Ti3Nb3CN5 (P3m1), at the lattice parameters of Ti3Cr3CN5
functional: r2SCAN
density of electronic states g(E) within roughly 0.4 eV on either side of the Fermi level: 0.395 states/eV per atom

W3Cr3C2N4 (P3m1), at the lattice parameters of Nb3Cr3C2N4
functional: MS-B86bl
density of electronic states g(E) within roughly 0.4 eV on either side of the Fermi level: 0.484 states/eV per atom
spin polarization near the Fermi level: 27.50 %
maximum atom-resolved spin moment: 2.867 μ_B